Computed values

clean α-Al2O3(0001) surface, ordered monolayer of the phosphonic acid C11H25O4P (R-PO(OH)2 → RPO3H* + H*, R = 11-hydroxyundecyl, H* on a surface anion) / rev-vdW-DF2 (remark: this kind of calculation missed its lab check; at one density or more, protons moved, so the layer isn't quite the equation's product; at one density or more, includes a rearrangement of the surface) / molecular areal density of lowest energy per molecule (candidates 2.56, 3.41 and 5.11) 2.56 molecules/nm²
clean, distorted cubic TaN(100) surface, surface Ta atom (bonded to 5 N, and to O of the adsorbate; 0.6 Å below the adsorbate-free surface's top heavy atom) beside reacted acetic acid (split into C2H3O (on Ta) and OH (on Ta)), coverage 0.65 per nm² / r2SCAN+rVV10 (remark: the thin slab distorts; the surface is metastable, as it has a lower form; other products may be lower) / smallest bond length d(Ta–N) 2.15 Å / distance from Ta to its farthest bonded N neighbor 2.32 Å / interatomic distance of the Ta-O bond (substrate to adsorbate) 2.13 Å